formula; symmetry; functional; hole conductivity effective mass (directional harmonic mean) [m₀]
aluminum niobate; C2/c; DFT (PBE); 1.097